{"compound": "pyrite-type iridium oxide", "method": "DFT-r2SCAN", "shear elastic modulus [GPa]": 158.8, "Young's modulus [GPa]": 409}
{"compound": "Zr5C4Sb", "space_group": "P6_3/mmc", "method": "DFT-PBEsol", "shear elastic modulus [GPa]": 119, "Young's modulus [GPa]": 296}